DFT results

crystal & space group & case & method & remark & result \\
\hline
cubic RuAgO$_3$ & Fd-3m & +1.5% uniaxial deformation along [111] & PET-OMAD-S (machine-learned potential) & - & V/N 12.5 A^3/atom \\
rhombohedral YIn$_2$GaO$_6$ & R3 & - & PET-MAD-S 1.6 (machine-learned potential) & - & V/N 12.2 A^3/atom \\
orthorhombic BaSn & Cmcm & - & PBE & doubtful: it includes the strain energy of another functional's geometry & formation energy -0.70 eV/atom \\
monoclinic Na$_3$VS$_2$O$_9$ & P2$_1$/m & - & PBE+U & - & formation energy -2.16 eV/atom \\
tetragonal ZrNbN$_2$ & P4/mmm & - & PBE & doubtful & average Fermi velocity 8.182 10⁵ m/s \\
Os & P63/mmc & - & PET-MAD-S 1.6 (machine-learned potential) & - & lowest zone-center optical phonon frequency (negative if imaginary) 161.4 cm^-1 \\
B2 ScAl & Pm-3m & -1.5% biaxial strain in the (001) plane, other dimensions held & PBEsol & - & average nearest-neighbor distance 2.867 Å; minimum first-shell coordination distance d$_{min}$ of Sc 2.867 Å; maximum first-shell Sc–neighbour separation r$_{max}$ 2.867 Å \\
tetragonal strontium diazenide & I4/mmm & - & PBEsol & - & lowest zone-center optical phonon frequency (negative if imaginary) 245.3 cm^-1 \\
alpha-molybdenum trioxide & Pnma & - & r2SCAN & doubtful: it includes the strain energy of another functional's geometry & total-energy difference E − E_P21/c 27.72 meV per atom \\
ScTaV2Re2 & Imm2 & - & MACE-MPA-0 (machine-learned potential) & - & V/N 16.3 A^3/atom \\
WMoN2 & Imm2 & - & PBEsol & - & lattice parameter a 2.832 Å; cell parameter along the b axis 11.38 Å; c 4.907 Å; calculated density 12.93 g/cm^3; average nearest-neighbor distance 2.163 Å; minimum first-shell coordination distance d$_{min}$ of N 2.159 Å \\
cubic Fe$_5$ZnO$_8$ & F-43m & -2.4% uniaxial deformation along [110] & PBE & - & calculated density 5.220 g/cm^3; average nearest-neighbor distance 1.957 Å; minimum first-shell coordination distance d$_{min}$ of Zn 1.959 Å; maximum first-shell Zn–neighbour separation r$_{max}$ 1.963 Å; mean ε$_{trans}$ 0.813 % \\
trigonal AuCrSe$_2$ & P-3m1 & - & MACE-MPA-0 (machine-learned potential) & - & elastic stiffness constant C$_{11}$ 103.4 GPa; elastic stiffness constant C$_{12}$ 84.78 GPa; elastic stiffness constant C$_{13}$ 80.15 GPa; elastic stiffness constant C$_{33}$ 110.0 GPa; elastic stiffness constant C$_{44}$ -23.80 GPa \\
CsGaS$_2$-mC16 & - & biaxially strained by +2.4% in the (001) plane, cell otherwise fixed & HSE06@PBE & - & computed energy gap 3.92 eV \\
cubic ScNiBi & F-43m & same cell size and shape as ScNiSb & LDA & - & largest atomic spin magnetic moment 0.000 μ_B; VRH Poisson's ratio 0.288; v$_L$ (polycrystal) 5.138 km s⁻¹; S-wave velocity of the polycrystalline material 2.802 km s⁻¹; θ$_D$ from elastic constants 356.5 K \\
tetragonal Pb$_2$ZrHfO$_6$ & P4mm & - & MACE-MPA-0 (machine-learned potential) & - & total-energy difference E − E_P4/mmm -32.08 meV per atom \\